Relaxed structures from a DFT study of interstitial F at the In core of the 90° Shockley partial in InP (F-43m)

They can include metastable forms and reference structures, such as a clean host or a free molecule. Learned potentials proposed many of the starting structures, and made any amorphous part.

The defect in the dipole's cell (FIn288P288, charge +3), relaxed in r2SCAN:
577
Lattice="20.4103 -20.5032 0.021 22.9027 20.5032 -0.0398 0 0 16.707" pbc="T T T"
P 11.418 -10.682 0.02
P 21.139 -7.268 0.002
P 28.304 -7.265 0
In 8.94 -6.427 0.013
In 23.548 -6.402 -0.001
In 30.703 -6.429 0.023
P 8.843 -3.862 0.013
P 30.782 -3.866 0.008
P 37.694 -3.93 -0.004
P 23.695 -3.842 -0.006
In 3.964 -2.997 0.002
P 3.584 -0.445 0.022
In 8.09 0.504 0.049
In 15.181 0.72 0.027
P 36.881 2.931 -0.012
P 22.079 2.986 -0.014
P 15.052 3.208 -0.009
In 24.501 3.862 -0.015
In 10.277 3.98 -0.01
In 17.463 3.958 -0.003
P 31.885 6.35 0.036
P 24.602 6.415 -0.008
P 17.463 6.481 0.005
In 34.308 7.235 -0.01
In 12.668 7.278 -0.009
In 19.864 7.302 -0.005
In 27.024 7.254 -0.003
P 12.654 9.807 -0.006
P 19.851 9.845 0.002
P 27.051 9.816 -0.009
In 15.051 10.64 0.035
In 22.248 10.698 -0.011
In 29.469 10.658 0.004
P 29.429 13.225 -0.019
P 22.187 13.253 -0.019
In 17.395 14.028 -0.006
In 24.59 14.099 -0.025
F 13.067 0.562 0.053
In 31.87 3.771 0.11
P 15.008 13.181 0.089
In 33.185 -3.089 0.287
P 33.934 -0.619 0.898
P 36.007 -0.632 1.736
In 11.593 0.592 1.794
In 12.671 -6.36 2.046
P 12.751 -3.768 1.972
In 15.268 -2.972 2.049
P 30.051 -0.503 2.005
In 25.393 0.441 1.989
In 40.855 0.445 2.021
In 23.223 17.505 2.041
P 22.86 20.055 2.014
P 17.628 -17.511 2.081
In 20.034 -16.65 2.084
P 19.913 -14.098 2.087
P 27.077 -14.042 2.074
In 15.029 -13.276 2.095
In 22.314 -13.241 2.087
P 15.037 -10.694 2.094
P 22.286 -10.687 2.086
P 29.448 -10.658 2.086
In 31.861 -9.885 2.095
In 10.212 -9.796 2.115
In 17.463 -9.834 2.094
In 24.682 -9.819 2.088
P 31.846 -7.354 2.095
P 17.518 -7.263 2.1
P 24.721 -7.268 2.085
P 10.226 -7.204 2.102
In 19.947 -6.414 2.091
In 27.12 -6.422 2.084
P 20.101 -3.85 2.095
P 27.227 -3.867 2.075
P 5.218 -3.831 2.101
In 36.515 -3.144 2.099
In 22.53 -2.975 2.08
In 29.623 -3.042 2.092
In 7.632 -2.939 2.127
P 15.862 -0.45 2.127
P 22.946 -0.434 2.057
In 4.755 0.436 2.131
In 18.292 0.427 2.113
P 4.384 2.978 2.068
P 18.521 2.983 2.088
P 25.712 2.986 2.061
P 11.425 3.093 2.06
In 35.546 3.711 2.075
In 28.169 3.815 2.07
In 6.725 3.928 2.066
In 13.823 3.934 2.096
In 20.925 3.857 2.084
P 35.51 6.308 2.065
P 21.013 6.411 2.086
P 28.244 6.382 2.079
P 13.844 6.462 2.088
In 30.678 7.221 2.129
In 9.05 7.317 2.057
In 16.254 7.271 2.099
In 23.417 7.278 2.083
P 16.247 9.81 2.117
P 23.439 9.835 2.08
P 30.703 9.804 2.093
In 18.641 10.664 2.093
In 25.849 10.687 2.079
P 18.586 13.214 2.092
P 25.809 13.25 2.067
In 20.972 14.083 2.073
In 28.223 14.105 2.074
P 20.839 16.639 2.051
In 34.228 -6.535 2.224
P 7.211 -0.388 2.236
P 33.037 2.877 2.247
P 34.167 -4 2.409
In 32.354 0.41 2.648
P 12.369 -0.482 3.949
P 39.568 -0.442 4.037
In 28.829 0.422 4.037
In 37.085 0.423 3.982
In 11.61 -2.961 4.119
P 26.442 -0.446 4.13
In 1.113 0.432 4.136
P 36.853 2.965 4.144
P 7.877 3.107 4.147
In 39.289 3.836 4.123
P 10.258 6.508 4.136
P 24.432 16.637 4.134
In 19.637 17.522 4.127
P 21.221 -17.522 4.175
In 23.609 -16.653 4.18
P 16.277 -14.107 4.178
P 23.503 -14.105 4.177
In 18.695 -13.251 4.175
In 25.887 -13.234 4.181
P 11.423 -10.696 4.193
P 18.677 -10.69 4.177
P 25.852 -10.691 4.177
In 28.244 -9.856 4.178
In 13.835 -9.791 4.177
In 21.09 -9.835 4.175
P 21.14 -7.276 4.175
P 28.248 -7.322 4.177
P 13.863 -7.202 4.168
In 30.661 -6.588 4.188
In 16.311 -6.377 4.181
In 23.547 -6.409 4.173
In 9.019 -6.274 4.189
P 30.642 -4.069 4.165
P 23.687 -3.853 4.167
P 37.704 -3.906 4.2
P 16.424 -3.801 4.186
P 9.046 -3.654 4.188
In 3.926 -3.006 4.177
In 18.903 -2.981 4.177
In 26.094 -2.992 4.162
P 3.516 -0.463 4.154
P 19.349 -0.445 4.234
In 21.794 0.435 4.17
In 14.734 0.462 4.221
P 29.359 2.939 4.181
P 14.952 3 4.158
P 22.092 2.983 4.167
In 17.355 3.854 4.173
In 24.515 3.852 4.154
In 10.245 3.986 4.173
P 31.881 6.34 4.24
P 17.417 6.401 4.184
P 24.619 6.413 4.164
In 34.311 7.218 4.161
In 12.662 7.302 4.176
In 19.819 7.257 4.173
In 27.039 7.269 4.164
P 12.646 9.832 4.176
P 19.831 9.807 4.176
P 27.079 9.839 4.162
In 15.056 10.622 4.214
In 22.228 10.674 4.168
In 29.5 10.71 4.172
P 22.172 13.229 4.16
P 29.503 13.296 4.154
In 17.396 14.044 4.186
In 24.572 14.081 4.153
In 31.853 3.761 4.331
P 15.028 13.156 4.264
In 8.351 0.591 4.362
In 32.928 -3.125 4.488
P 32.255 -0.638 5.125
In 10.834 0.589 5.681
P 30.176 -0.637 5.946
P 36.127 -0.505 6.13
In 40.801 0.429 6.134
In 29.585 -3.129 6.239
In 25.354 0.454 6.244
P 4.375 2.983 6.25
P 11.44 3.033 6.189
In 28.133 3.846 6.243
P 13.841 6.426 6.247
In 9.057 7.304 6.234
In 25.845 10.669 6.249
P 25.798 13.23 6.238
In 20.969 14.087 6.245
In 28.21 14.08 6.235
P 20.828 16.645 6.22
In 23.212 17.51 6.218
P 22.829 20.06 6.17
P 17.598 -17.521 6.257
In 20.01 -16.661 6.261
P 19.901 -14.106 6.267
P 27.082 -14.059 6.275
In 15.072 -13.229 6.269
In 22.304 -13.25 6.267
P 15.053 -10.659 6.265
P 22.278 -10.695 6.267
P 29.45 -10.665 6.266
In 31.856 -9.868 6.289
In 10.216 -9.792 6.277
In 17.478 -9.819 6.262
In 24.674 -9.83 6.266
P 17.526 -7.255 6.256
P 24.708 -7.28 6.265
P 31.846 -7.334 6.299
P 10.229 -7.199 6.271
In 27.11 -6.453 6.271
In 19.954 -6.412 6.261
In 12.665 -6.327 6.275
P 5.194 -3.865 6.25
P 20.101 -3.854 6.256
P 27.192 -3.902 6.262
P 12.734 -3.733 6.294
In 36.508 -3.051 6.272
In 22.529 -2.982 6.256
In 7.595 -2.945 6.251
In 15.241 -2.93 6.3
P 6.972 -0.45 6.257
P 22.938 -0.442 6.261
In 4.605 0.43 6.26
In 18.125 0.433 6.312
P 18.495 2.973 6.262
P 25.691 2.996 6.253
In 20.907 3.842 6.253
In 35.641 3.836 6.274
In 6.734 3.903 6.25
In 13.822 3.884 6.251
P 21.003 6.398 6.258
P 28.234 6.405 6.26
P 35.56 6.396 6.251
In 30.665 7.25 6.304
In 16.241 7.256 6.276
In 23.41 7.262 6.25
P 16.244 9.798 6.299
P 23.433 9.82 6.253
P 30.701 9.825 6.266
In 18.639 10.649 6.265
P 18.591 13.196 6.264
In 34.238 -6.526 6.367
P 15.653 -0.389 6.419
P 33.223 2.934 6.428
P 34.191 -3.986 6.484
In 33.847 0.459 6.818
P 10.553 -0.441 8.05
P 26.649 -0.439 8.25
In 29.137 0.431 8.186
In 37.361 0.398 8.165
P 13.886 -7.222 8.348
P 37.692 -3.932 8.35
P 8.851 -3.836 8.343
P 16.476 -3.846 8.346
P 23.696 -3.844 8.344
In 3.947 -3.012 8.342
In 26.104 -2.964 8.341
In 11.261 -2.918 8.276
P 39.748 -0.459 8.274
In 1.066 0.425 8.328
In 8.169 0.43 8.296
In 21.758 0.437 8.333
P 36.879 2.93 8.343
P 7.938 2.989 8.307
P 22.074 2.982 8.345
P 29.396 2.971 8.308
P 15.006 3.094 8.344
In 39.289 3.848 8.321
In 10.284 3.929 8.263
In 17.389 3.902 8.35
In 24.496 3.859 8.34
P 24.6 6.413 8.346
P 10.258 6.459 8.306
In 34.309 7.239 8.343
In 12.66 7.272 8.328
In 19.839 7.28 8.348
P 12.65 9.803 8.341
P 27.052 9.815 8.344
In 22.237 10.684 8.341
P 22.177 13.241 8.334
P 29.437 13.229 8.331
In 17.393 14.026 8.347
In 24.579 14.086 8.325
P 24.443 16.644 8.306
In 19.636 17.489 8.317
P 21.215 -17.524 8.35
In 23.602 -16.651 8.35
P 16.28 -14.096 8.36
P 23.51 -14.098 8.356
In 18.696 -13.242 8.357
In 25.89 -13.201 8.35
P 11.419 -10.678 8.371
P 18.675 -10.681 8.354
P 25.875 -10.658 8.355
In 13.839 -9.803 8.359
In 21.088 -9.829 8.354
In 28.278 -9.823 8.359
P 21.139 -7.27 8.352
P 28.305 -7.272 8.36
In 8.947 -6.4 8.357
In 16.332 -6.406 8.351
In 23.547 -6.403 8.352
In 30.703 -6.431 8.376
P 30.783 -3.868 8.361
In 18.928 -2.995 8.351
P 3.487 -0.472 8.352
P 19.34 -0.457 8.355
P 17.443 6.439 8.36
P 31.887 6.352 8.389
In 27.023 7.254 8.35
P 19.84 9.827 8.356
In 15.047 10.635 8.386
In 29.472 10.663 8.356
P 15.006 13.178 8.441
In 31.872 3.772 8.463
In 33.185 -3.089 8.64
In 14.565 0.585 8.561
P 33.935 -0.619 9.252
In 12.044 0.642 9.804
P 36.007 -0.634 10.092
P 12.728 -3.681 10.322
In 25.408 0.442 10.333
P 11.451 3.072 10.341
P 17.625 -17.512 10.438
In 20.029 -16.649 10.441
P 19.911 -14.097 10.443
P 27.089 -14.065 10.429
In 15.028 -13.274 10.449
In 22.311 -13.239 10.44
P 15.036 -10.692 10.447
P 22.285 -10.686 10.44
P 29.454 -10.695 10.443
In 31.858 -9.892 10.443
In 17.463 -9.837 10.445
In 24.681 -9.819 10.441
P 31.844 -7.36 10.447
P 17.52 -7.269 10.446
P 24.721 -7.268 10.439
P 10.233 -7.19 10.445
In 19.948 -6.419 10.441
In 27.12 -6.423 10.44
In 12.662 -6.287 10.402
P 5.201 -3.853 10.446
P 20.104 -3.859 10.44
P 27.227 -3.867 10.428
In 15.271 -2.955 10.415
In 22.531 -2.977 10.429
In 29.624 -3.043 10.445
P 7.122 -0.473 10.425
P 30.051 -0.503 10.356
P 22.969 -0.44 10.39
In 4.659 0.428 10.407
In 40.845 0.443 10.388
P 4.396 2.978 10.416
P 18.504 2.978 10.44
P 25.718 2.988 10.412
In 35.545 3.712 10.429
In 28.173 3.819 10.422
In 6.75 3.905 10.352
In 20.908 3.852 10.436
In 13.814 3.982 10.393
P 35.509 6.309 10.418
P 21.005 6.405 10.438
P 28.247 6.386 10.432
P 13.848 6.499 10.436
In 9.075 7.27 10.402
In 16.26 7.28 10.446
In 23.409 7.272 10.435
P 23.433 9.829 10.433
P 30.708 9.811 10.445
In 18.643 10.666 10.445
In 25.844 10.678 10.43
P 18.586 13.215 10.445
P 25.8 13.24 10.419
In 20.971 14.082 10.426
In 28.214 14.086 10.421
P 20.836 16.637 10.406
In 23.22 17.502 10.395
P 22.846 20.051 10.391
In 10.217 -9.784 10.463
In 36.514 -3.146 10.453
In 7.63 -3.021 10.47
P 15.861 -0.456 10.496
In 18.256 0.429 10.47
In 30.681 7.227 10.481
P 16.249 9.816 10.469
In 34.225 -6.538 10.575
P 33.036 2.877 10.601
P 34.165 -4.002 10.762
In 32.354 0.41 11.002
In 37.082 0.422 12.34
P 39.565 -0.443 12.404
P 12.076 -0.318 12.381
In 28.833 0.423 12.389
P 21.231 -17.523 12.527
In 23.617 -16.652 12.526
P 16.276 -14.109 12.53
P 23.504 -14.105 12.53
In 18.693 -13.251 12.529
In 25.888 -13.238 12.521
P 11.422 -10.691 12.543
P 18.676 -10.691 12.529
P 25.854 -10.695 12.528
In 28.251 -9.868 12.525
In 13.831 -9.781 12.524
In 21.088 -9.836 12.529
P 21.14 -7.277 12.527
P 28.249 -7.332 12.529
P 13.86 -7.187 12.507
In 30.661 -6.592 12.542
In 16.317 -6.393 12.531
In 23.545 -6.407 12.525
In 9.025 -6.294 12.537
P 30.64 -4.072 12.519
P 23.688 -3.852 12.518
P 16.438 -3.827 12.532
P 9.06 -3.674 12.529
In 3.933 -3.016 12.526
In 18.914 -2.994 12.524
In 26.095 -2.988 12.513
In 11.607 -2.864 12.483
P 3.547 -0.463 12.512
P 19.426 -0.466 12.529
P 26.446 -0.443 12.48
In 1.127 0.43 12.499
In 14.615 0.442 12.51
In 21.847 0.436 12.506
In 7.812 0.67 12.512
P 29.361 2.941 12.534
P 14.915 2.993 12.478
P 22.101 2.986 12.512
P 36.852 2.965 12.498
P 7.927 3.144 12.503
In 17.33 3.842 12.516
In 39.288 3.834 12.479
In 10.358 3.896 12.456
In 24.521 3.856 12.504
P 10.267 6.435 12.498
P 17.412 6.394 12.534
P 24.621 6.416 12.515
In 34.311 7.222 12.513
In 12.653 7.304 12.52
In 19.815 7.253 12.525
In 27.042 7.271 12.516
P 12.639 9.832 12.53
P 19.83 9.805 12.529
P 27.079 9.84 12.514
In 22.227 10.673 12.521
In 29.501 10.708 12.525
P 22.173 13.23 12.513
P 29.502 13.295 12.506
In 17.394 14.043 12.539
In 24.573 14.08 12.505
P 24.436 16.639 12.488
In 19.637 17.522 12.482
P 37.703 -3.907 12.555
P 31.882 6.343 12.593
In 15.052 10.62 12.563
P 15.025 13.155 12.617
In 31.854 3.763 12.683
In 32.926 -3.127 12.842
P 32.253 -0.639 13.479
P 30.174 -0.636 14.301
P 36.123 -0.506 14.485
In 40.815 0.431 14.492
P 22.853 20.064 14.536
P 17.604 -17.521 14.609
In 20.017 -16.662 14.613
P 19.901 -14.107 14.62
P 27.086 -14.048 14.621
In 15.071 -13.231 14.618
In 22.303 -13.249 14.62
P 15.053 -10.661 14.608
P 22.277 -10.694 14.62
P 29.454 -10.678 14.615
In 31.857 -9.869 14.646
In 10.218 -9.795 14.631
In 17.479 -9.825 14.617
In 24.672 -9.828 14.613
P 17.531 -7.263 14.61
P 24.707 -7.278 14.616
P 10.231 -7.201 14.628
In 27.109 -6.451 14.618
In 19.957 -6.415 14.615
In 12.669 -6.329 14.619
P 5.207 -3.852 14.609
P 20.11 -3.857 14.608
P 27.19 -3.9 14.614
P 12.742 -3.722 14.633
In 29.583 -3.129 14.592
In 36.506 -3.052 14.626
In 7.635 -3.02 14.59
In 15.268 -2.97 14.649
In 22.537 -2.98 14.608
P 7.114 -0.463 14.619
P 15.787 -0.433 14.599
P 22.955 -0.442 14.615
In 4.655 0.43 14.608
In 18.25 0.43 14.577
In 25.367 0.456 14.6
P 4.396 2.981 14.595
P 18.505 2.982 14.602
P 25.695 2.999 14.605
P 11.463 3.123 14.618
In 20.92 3.85 14.596
In 28.136 3.848 14.596
In 35.64 3.836 14.628
In 6.739 3.926 14.632
In 13.874 3.94 14.571
P 21.01 6.406 14.609
P 28.235 6.407 14.613
P 35.558 6.397 14.604
P 13.848 6.466 14.602
In 9.07 7.289 14.579
In 16.257 7.277 14.62
In 23.418 7.268 14.602
P 23.438 9.827 14.606
P 30.702 9.826 14.621
In 18.646 10.658 14.616
In 25.85 10.675 14.602
P 18.596 13.204 14.617
P 25.804 13.239 14.592
In 20.975 14.092 14.598
In 28.217 14.084 14.588
P 20.836 16.65 14.573
In 23.221 17.514 14.573
P 31.845 -7.335 14.654
In 34.238 -6.527 14.721
In 11.496 0.623 14.669
In 30.667 7.251 14.658
P 16.248 9.814 14.651
P 34.19 -3.987 14.838
P 33.221 2.934 14.782
In 33.844 0.459 15.172
In 29.134 0.43 16.543
In 37.36 0.4 16.516
P 10.42 -0.573 16.598
P 39.748 -0.459 16.623
P 26.645 -0.438 16.614
P 21.226 -17.526 16.699
In 23.612 -16.655 16.709
P 16.28 -14.096 16.711
P 23.512 -14.101 16.704
In 18.697 -13.242 16.711
In 25.886 -13.192 16.703
P 18.675 -10.681 16.711
P 25.874 -10.651 16.702
In 13.843 -9.82 16.705
In 21.088 -9.828 16.709
In 28.276 -9.815 16.701
P 13.893 -7.242 16.685
In 16.337 -6.419 16.704
P 16.493 -3.853 16.702
In 11.283 -3.053 16.662
In 18.946 -2.993 16.701
In 26.104 -2.964 16.695
P 19.356 -0.452 16.692
In 1.13 0.426 16.678
In 21.776 0.44 16.684
P 7.931 3.043 16.695
P 29.395 2.97 16.663
In 39.292 3.849 16.672
P 10.256 6.495 16.681
P 24.46 16.658 16.66
In 19.639 17.49 16.67
